{"formula": "the aqueous cleavage of the In-P bond of In(OH)2(H2O)-PH2 (a cluster model of InP) by water (helped by NH3)", "case": "3 further explicit waters, etchant at 1 mol/L, hydrolysis", "xc": "r2SCAN-D4/SMD//B3LYP-D4", "remark": "this method missed its lab check; the metal has fewer neighbors than in many solids, so may react far more easily than its film; the metal may hold too few waters; ωB97M-V's barriers on metals are below measured ones", "largest free energy barrier at 25 °C measured from the reactants or any preceding on- or off-pathway minimum [kJ/mol]": 88.3, "log10 of the reaction rate per bond in 1/s from the Eyring equation at 25 °C with 1 M etchant": -2.7}
{"formula": "aqueous cleavage of the Si-O bond of Si(CH(CH3)2)(OH)2-OSiH3 (a cluster model of a low-k film or a silane's monolayer) by HF with H3O⁺", "case": "3 extra explicit H2O, [preassociated etchant] = 1 M, associative mechanism", "xc": "ωB97M-V/C-PCM//B3LYP-D4", "remark": "this method missed its lab check", "Gibbs free energy of activation ΔG‡ at 25 °C for the greatest climb from the reactants or any previously reached minimum [kJ/mol]": 68.3, "log₁₀(k_TST/s⁻¹) per bond (25 °C, [preassociated etchant] = 1 M)": 0.8}
{"formula": "aqueous Si–O hydrolysis (cluster: SiF3-OSi(OH)3, model for: SiO2, reagent: H2O, assisting species: H3PO4)", "case": "with 3 extra explicit water molecules and 1 M etchant, via an associative route other than the lowest route identified", "xc": "ωB97M-V/SMD//B3LYP-D4", "remark": "this method missed its lab check; rough, as a constrained structure stands in for a saddle", "Gibbs free energy of activation ΔG‡ at 25 °C for the greatest climb from the reactants or any previously reached minimum [kJ/mol]": 43.9}
{"formula": "OH⁻-induced splitting of Ga(OH)2(H2O)-AsH2 (GaAs model cluster) at its Ga–As bond under aqueous conditions", "case": "2 further explicit waters, etchant at 1 mol/L, an alternative to the lowest path found, hydrolysis", "xc": "ωB97M-V/C-PCM//B3LYP-D4", "remark": "this method missed its lab check; the metal has fewer neighbors than in many solids, so may react far more easily than its film; the metal may hold too few waters; ωB97M-V's barriers on metals are below measured ones", "Gibbs free energy of activation ΔG‡ at 25 °C for the greatest climb from the reactants or any previously reached minimum [kJ/mol]": 150.1}
{"formula": "acid attack by aqueous H3O⁺ on the silicon nitride model cluster Si(OH)3-NH2 with hydrolysis of its Si–N bond", "case": "associative pathway, 2 additional explicit waters, etchant concentration 1 mol/L", "xc": "r2SCAN-D4/SMD//B3LYP-D4", "remark": "this method missed its lab check; ωB97M-V's Si-N barriers are far below those from measured etch rates", "Gibbs free energy of activation ΔG‡ at 25 °C for the greatest climb from the reactants or any previously reached minimum [kJ/mol]": 26.8, "log10 of the reaction rate per bond in 1/s from the Eyring equation at 25 °C with 1 M etchant": 8.1}
{"formula": "HF2⁻-induced splitting of SiH2(OH)-Ge(SiH3)3 (SiGe model cluster) at its Si–Ge bond under aqueous conditions", "case": "associative pathway, 3 additional explicit waters, etchant concentration 1 mol/L", "xc": "r2SCAN-D4/SMD//B3LYP-D4", "remark": "this method missed its lab check; rough, as its top isn't a saddle; ωB97M-V's barriers for Ge and SiGe are far above those from measured etch rates", "Gibbs free energy of activation ΔG‡ at 25 °C for the greatest climb from the reactants or any previously reached minimum [kJ/mol]": 64.9, "log10 of the reaction rate per bond in 1/s from the Eyring equation at 25 °C with 1 M etchant": 1.4}
{"formula": "the aqueous oxidation of the Si-Si bond of SiH(OH)-SiH2 in the ring SiH(OH)(SiH2)4 (a cluster model of amorphous silicon) by peracetic acid", "case": "3 further explicit waters, etchant at 1 mol/L, multistep oxidation", "xc": "ωB97M-V/SMD//B3LYP-D4", "remark": "this method missed its lab check", "Gibbs free energy of activation ΔG‡ at 25 °C for the greatest climb from the reactants or any previously reached minimum [kJ/mol]": 77.0, "log10 of the reaction rate per bond in 1/s from the Eyring equation at 25 °C with 1 M etchant": -0.7, "log_10 of the per-bond second-order Eyring rate constant (M⁻¹ s⁻¹) at 25 °C in the dilute limit": -0.7}
{"formula": "aqueous cleavage of the Zn-O bond of Zn(OH)(H2O)2-OGa(OH)2(H2O) (a cluster model of an oxide of In, Ga, Zn or Sn, such as IGZO or ITO) by oxalic acid", "case": "3 additional explicit waters, etchant concentration 1 mol/L, via initial coordination of the entering group to the metal", "xc": "LC-ωPBE-D3(BJ)/SMD//B3LYP-D4", "remark": "this method missed its lab check; the metal has fewer neighbors than in many solids, so may react far more easily than its film; the metal may hold too few waters; ωB97M-V's barriers on metals are below measured ones; forms with a further bridge, which can be much lower, were left out", "Gibbs free energy of activation ΔG‡ at 25 °C for the greatest climb from the reactants or any previously reached minimum [kJ/mol]": 26.6, "log10 of the reaction rate per bond in 1/s from the Eyring equation at 25 °C with 1 M etchant": 8.1}
{"formula": "aqueous cleavage of the Si-C bond of Si(OH)3-CH2NH2 (a cluster model of a low-k film, as made or after a plasma) by HF", "case": "associative pathway, 3 additional explicit waters, etchant concentration 1 mol/L", "xc": "DLPNO-CCSD(T)/CBS//B3LYP-D4 plus ωB97M-V/SMD solvation", "remark": "this method missed its lab check", "Gibbs free energy of activation ΔG‡ at 25 °C for the greatest climb from the reactants or any previously reached minimum [kJ/mol]": 107.9, "log10 of the reaction rate per bond in 1/s from the Eyring equation at 25 °C with 1 M etchant": -6.1}
{"formula": "the aqueous cleavage of the Ge-Si bond of Ge(OSiH3)2(SiH3)-SiH3 (a cluster model of SiGe under its native oxide) by HF", "case": "3 further explicit waters, etchant at 1 mol/L, an alternative to the lowest path found, direct path with no adduct", "xc": "LC-ωPBE-D3(BJ)/SMD//B3LYP-D4", "remark": "this method missed its lab check; ωB97M-V's barriers for Ge and SiGe are far above those from measured etch rates", "Gibbs free energy of activation ΔG‡ at 25 °C for the greatest climb from the reactants or any previously reached minimum [kJ/mol]": 164.2}
{"formula": "Si–O bond-breaking reaction of Si(OH)2F-OSi(OH)3 (SiO2 cluster model) in water with NH2OH as the O-nucleophile", "case": "with 3 extra explicit water molecules and 1 M etchant, via an associative route other than the lowest route identified", "xc": "LC-ωPBE-D3(BJ)/SMD//B3LYP-D4", "remark": "this method missed its lab check", "Gibbs free energy of activation ΔG‡ at 25 °C for the greatest climb from the reactants or any previously reached minimum [kJ/mol]": 74.8}
{"formula": "the aqueous cleavage of the Ga-As bond of Ga(OH)2(H2O)-AsH2 (a cluster model of GaAs) by H2SO4", "case": "3 further explicit waters, etchant at 1 mol/L, its parts already together, a path on which the metal first binds the new group", "xc": "PBE0-D3(BJ)/SMD//B3LYP-D4", "remark": "this method missed its lab check; the metal has fewer neighbors than in many solids, so may react far more easily than its film; the metal may hold too few waters; ωB97M-V's barriers on metals are below measured ones", "largest free energy barrier at 25 °C measured from the reactants or any preceding on- or off-pathway minimum [kJ/mol]": 65.4, "log₁₀(k_TST/s⁻¹) per bond (25 °C, [preassociated etchant] = 1 M)": 1.3}